Compound; System; Theory; Remark; Shortest bond length Si-N [Å]; Longest bond length Si-N [Å]
pristine β-Si3N4(10-10); "surface Si atom (bonded to 4 N; 0.6 Å below the adsorbate-free surface's top heavy atom; one of 3 alike) beside intact adsorbed SiMe3(NMe2), surface concentration Γ = 0.76 nm⁻²"; r²SCAN+rVV10; a bond of the surface opens; 1.68; 2.08